Calculated properties

r²SCAN+SOC run on CaPdCuGa (R3m) (remark: doubtful: it includes the strain energy of another functional's geometry) finished: heat of formation = -0.5 eV atom⁻¹
r²SCAN+rVV10 run on RuSe8Ta3 (Cm) finished: N(E) within ~0.4 eV of E_F = 0.425 states/eV per atom
MACE-MPA-0 (machine-learned potential) run on Ca4Ir4SO13 (P1), close pair finished: pair binding energy (negative = bound) = 0.067 eV
r²SCAN run on Cu3Ni8 (C2/m), (100) face, 11.3-Å-thick slab (remark: doubtful) finished: surface energy σ = 2.5 J/m²